First-principles data

* SiO2 on Si(001) (model 3), Si atom (bonded to 3 Si at 2.38 to 2.40 Å; 0.0 Å from the defect's centre; 0.6 Å into the Si from the interface) at a Si dangling bond (backed by three Si) (charge -1; 0.6 Å into the Si from the interface) in a stack: HSE06 hybrid DFT (remark: one small model of the interface) q_IAO(Si) in the ground state -0.29 e